Computed values

compound; system; method; remark; NQCC C_Q for ¹⁷O [MHz]
amorphous In-Ga-Zn oxide (In:Ga:Zn = 1:2:1); "O atom (bonded to 1 In and 2 Ga; to 1 In, 2 Ga and 1 Zn without the defect; 1.90 Å from the defect) at interstitial H (charge +1; as a hydroxyl; nearest metals Ga at 2.4 Å, In at 2.6 Å, In at 2.7 Å, In at 2.9 Å and In at 3.0 Å)"; LAK on r2SCAN geometries; "such values missed their lab check; a learned potential made the glass; the sign means little, as η is near 1"; 3.60
a-InGaZnO4 cooled at a rate of 3 × 10¹² K/s; "O atom (bonded to 1 In, 1 Ga and 1 Zn; 3.64 Å from the defect) at interstitial H (charge +1; as a hydroxyl; nearest metals Ga at 2.3 Å, Ga at 2.4 Å, In at 2.6 Å, Ga at 3.0 Å and Ga at 3.0 Å)"; LAK on r2SCAN geometries; "such values missed their lab check; a learned potential made the glass"; 5.36